We ran DFT-r2SCAN on AgAl2O2(PO4) in C2/c, no. 15 and found that its slope of Eg versus pressure is 21.9 meV/GPa, its calculated ∂Eg/∂(ln V) is -2.40 eV, its calculated hydrostatic deformation potential of the lowest direct gap (dE/d ln V) is -1.57 eV and its bulk modulus of elasticity is 110 GPa.

We ran DFT-r2SCAN on BaPr2CuO5 in P4/mbm (remark: 4f levels left out; 4f moments left out) and found that its slope of Eg versus pressure is 5.5 meV/GPa, its calculated ∂Eg/∂(ln V) is -0.72 eV, its calculated hydrostatic deformation potential of the lowest direct gap (dE/d ln V) is 1.22 eV, its volume dependence of the magnetic moment, ∂ln m/∂ln V is 0.10 and its bulk modulus of elasticity is 131 GPa.